DFT results

NiAg8 (I4/mmm), (110) surface, 6.0 Å film by DFT (PBEsol) -> surface energy per unit area 1.12 J/m2
Cd3 Mg1 Se1 Te3 (11$\bar{2}$0) surface (P3m1), 4.5 Å film by DFT-LDA -> IP 5.89 eV